Si0.5Ge0.5(100)-2×1 passivated with one hydrogen atom per dimer atom, recoil ejection of SiH from the surface, kick along the outward normal to the group SiH as a whole, which has 2 Si-Ge and 1 Si-Si bonds to the surface and whose Si lies 1.50 Å below the highest atom, 1.22 nm² cell at 0 K / r²SCAN (remark: Bader's method divides the host's own bonds unreliably) / Bader charge of the kicked Si (before the kick): 0.81 e / mean Bader charge of the Ge bonded to it (before the kick): 0.04 e / mean Bader charge of the Si bonded to it (before the kick): 0.11 e
substitutional Pb at the Σ5(210)[001] symmetric tilt grain boundary in fcc Cu, lead at an areal density of one atom per 0.14 nm² of interface, tensile loading normal to the interface at 0 K, transverse lattice held constant, 30-site bicrystal with a minimum width of 3.6 Å and interfaces 12 Å apart, strain based on the impurity-free bicrystal's length / r²SCAN (remark: not fully relaxed) / radius of the largest void, to the nearest nucleus (at 27% strain): 3.1 Å / largest lateral slip between neighbouring atoms (at 27% strain): 2.5 Å
Si(100)-(2×1):Cl with Cl–Si–Si–Cl dimers, I atom (bonded to Si of the surface) of reacted TiI4 (split into ClI3Ti (with Cl from the slab, with no bond to the surface) and I (on Si)), at a coverage of 0.85/nm² / r2SCAN on r2SCAN+rVV10 geometries (remark: other products may be lower) / Bader charge of I (ground state): -0.47 e / Bader charge of I (with the core hole, counting its charge): 0.10 e / adsorbate's gain of Bader electrons with the core hole (which overstates the charge transfer): 0.33
wurtzite GaN (space group P63mc), V(N)-Li(Ga) complex, q = -1 / r²SCAN (remark: such values missed their lab check) / initial-state N 1s binding-energy shift from the perfect crystal (mean over 3 atoms 2.4 Å from the defect's centre): -1.41 eV / initial-state N 1s binding-energy shift from the perfect crystal (mean over 5 atoms 3.3 Å from the defect's centre): -0.21 eV / initial-state N 1s binding-energy shift from the perfect crystal (one atom 4.1 Å from the defect's centre): -0.48 eV
baddeleyite-type HfO2, N(O)-In(Hf) complex, charge +3, spin 1/2, on the O site with 3 Hf at a mean 2.08 Å, about C1 symmetry, nucleus: N with 2 O at 1.34 to 1.37 Å and 2 Hf at 2.43 to 2.58 Å, part of the defect and with the most spin / PBEsol on HSE06 geometries / isotropic ¹⁴N hyperfine coupling a: 23.9 MHz / axial ¹⁴N hyperfine coupling b (A∥ = a + 2b): 35.8 MHz / quadrupole coupling eQVzz/h of ¹⁴N: 4.86 MHz / net spin on the atom (in its Voronoi cell): 0.588 electrons
non-polar orthorhombic (Pbcn) Hf0.75Zr0.25O2 with Mg on 6.25% of the cation sites and compensating vacancies on 3.12% of the O sites, stress-free, one quasi-random Hf23Zr7Mg2O62 cell / r2SCAN+rVV10 / effective coordination number of Mg: 4.9 / mean bond length of Mg: 2.030 Å / effective coordination number of Hf: 5.7 / mean bond length of Hf: 2.074 Å / effective coordination number of Zr: 5.5 / mean bond length of Zr: 2.084 Å
Al2O3 on (0001) GaN, Ga atom (bonded to 1 H at 1.65 Å and 3 N at 1.93 to 1.95 Å; bonded to the added H; 0.9 Å into the GaN from the interface at the Ga face (0001) of GaN) at an O vacancy with added H (charge +1; 0.7 Å into the amorphous Al2O3 from the interface at the Ga face (0001) of GaN) in a stack / PBEsol ΔSCF on HSE06 geometries (remark: atoms' shifts narrowly missed their lab check; one small model of the interface; the glass has partly ordered) / core-level Ga 2p binding-energy shift (relative to the mean line inside the GaN without the defect): 0.43 eV / initial-state part of the Ga 2p shift (relative to the mean line inside the GaN without the defect): 0.47 eV / final-state (screening) part of the Ga 2p shift (relative to the mean line inside the GaN without the defect): -0.04 eV
a-In-Zn-O (cation ratio In:Zn = 1:2), Zn atom (bonded to 4 O; 3.83 Å from the defect) at an O vacancy (charge +2; the missing O was bonded to 3 In and 1 Zn; nearest metals In at 2.2 Å, Zn at 2.2 Å, In at 2.5 Å, In at 2.5 Å and Zn at 3.2 Å) / HSE06 on r2SCAN geometries (remark: such values missed their lab check; a learned potential made the glass; includes a lasting rearrangement of the glass) / quadrupole coupling C_Q of ⁶⁷Zn: 20.9 MHz
luzonite-type Ga3AlAs4, Cl(As) defect, ordered alloy / r²SCAN / distance from the Cl atom to its nearest neighbour, Al (charge +2): 2.38 Å / displacement of the Cl atom from the lattice site (charge +2): 0.14 Å / distance from the Cl atom to its nearest neighbour, Al (charge 0): 2.26 Å / displacement of the Cl atom from the lattice site (charge 0): 0.96 Å
Ir(111)-(2×2) with 0.25 ML of O in fcc sites, surface Ir atom (bonded to 9 Ir, and to Nb of the adsorbate; 1.3 Å below the adsorbate-free surface's top heavy atom) beside reacted NbCl5 (split into Cl4Nb (on Ir and O) and Cl (on Ir)), at a coverage of 0.98/nm² / PBEsol ΔSCF on r2SCAN+rVV10 geometries (remark: its lab check passed, but had no case like this; other products may be lower) / core-level Ir 4f7/2 binding energy (from the Fermi level, calibrated to one measured line): 60.49 eV / core-level Ir 4f7/2 binding-energy shift (relative to the substrate's own line): -0.31 eV
amorphous In-Zn oxide (In:Zn = 1:3), O atom (of a hydroxyl; neighbours Zn at 2.06 Å (which has 4 O), Zn at 2.07 Å (4 O), In at 2.18 Å (6 O); H at 0.979 Å; 0.98 Å from the defect) at interstitial H (charge +1; as a hydroxyl; nearest metals Zn at 2.3 Å, Zn at 2.5 Å, Zn at 2.5 Å, Zn at 2.5 Å and In at 2.6 Å) / r²SCAN (remark: not checked against measurements; a learned potential made the glass; without the cell's charged background, about 0.2 eV higher per unit of positive charge; with the core hole its sign may differ) / initial-state O 1s binding-energy shift (relative to its element's mean in the defect-free film): 1.17 eV / initial-state O 1s binding-energy shift (relative to the same atom without the defect): 1.91 eV
SiH3N(CH3)2 adsorbed on Si-terminated C54-TiSi2(111) precovered with 3.9 (Cp) per nm², slab area 1.82 × 10⁻¹⁴ cm² per cell / optB88-vdW//rev-vdW-DF2 (remark: the layer has a lower arrangement that the search missed; a rough estimate, and no saddle; the path's top lies elsewhere) / energy to press the molecule through the layer, relative to the gas: 1.41 eV
heterostructure of monolayer PtS2 on polar monolayer CuBiP2S6, √3×√3 on 1×1, 30° rotation, polar layer bearing the strain, dipole-toward-PtS2 state minus dipole-away-from-PtS2 state / optB86b-vdW (remark: not checked against measurements) / change in energy: -1.11 meV/Å² / change in the electrostatic potential step (vacuum above minus below): 0.579 V / change in the mean electrostatic potential at PtS2's atoms relative to the polar layer's: 0.322 V
Zr(CH2)(CH3)* → Zr(CH3)* + CH2* on D0₂₃ ZrAl3(110) (Al-terminated) / r2SCAN+rVV10//rev-vdW-DF2 (remark: the same calculation in rev-vdW-DF2 missed its lab check; the saddle has no imaginary mode on a rigid slab) / activation barrier from the adsorbed reactant: 1.04 eV
monolayer-H-terminated 4H-SiC(000-1), one H per surface C atom, after adsorbing 24.4 O per nm², reaction H2O(g) → O(surface) + H2(g), periodic surface cell, 0.98 nm² in area / HSE06//r2SCAN+rVV10 (remark: r2SCAN+rVV10 missed its lab check on metals; a rebuilt layer, which a real surface needn't reach; on the hexagonally stacked one of this polytype's two terraces) / mean reaction energy (from zero up to this coverage): -0.40 eV
Hf diffusion along the Σ7 (21-30)[0001] symmetric tilt grain boundary in hcp Ru / RPBE (remark: the same calculation in r2SCAN missed its lab check) / energy of the substitutional Hf above the most stable state of Hf there: 0.00 eV / energy of the pair of substitutional Hf and a vacancy on Ru sites above the most stable state of Hf there: 1.14 eV / energy of the Hf interstitial or interstitialcy above the most stable state of Hf there: 0.91 eV